* SrTiO3 perovskite, (110) film at -2% biaxial strain, space group Imm2, pseudocubic axes a ≤ b: PBEsol (remark: not checked against measurements; functionals disagree on whether it's polar; the cell is polar, so this may be a frozen ferroelectric's response; omits the quantum motion that keeps real SrTiO3 non-polar) ionic polarization from formal charges 7.0 μC/cm²